First-principles data

cryolite-type sodium hexafluorochromate(III); r2SCAN+U; energy required to liberate one F2 molecule 8.71 eV per molecule; relative mass loss Δm/m0 for the first F2 release step 24.3 %